SevenNet-0 (machine-learned potential) run on InNO3 (R3m) (remark: doubtful: it relaxed to a cell whose proportions differ from the given one's by over 8%) finished: formation energy per atom = -0.6 eV/atom